Ag8S [Immm] (input structure: Imm2) was studied in GFN1-xTB (tight binding), where its energy relative to the Immm structure equals 0.000 meV/atom.
Within DFT-LDA, InBi [P63mc] (remark: doubtful: it includes the strain energy of another functional's geometry) is found to have an energy relative to the Immm structure of 46.18 meV/atom.